Calculated properties

Within r2SCAN on r2SCAN+rVV10 geometries, a surface F atom (bonded to Hf; 0.5 Å below the adsorbate-free surface's top heavy atom) beside intact adsorbed H2O on fluorinated monoclinic HfO2(-111), with 18.3 F per nm² (coverage 0.76 per nm²) (remark: the surface is metastable, as it has a lower form; a bond of the surface opens) is found to have a Q_Bader of F (ground state) of -0.68 e and a Bader charge on core-ionised F, counting the hole's positive charge of 0.04 e.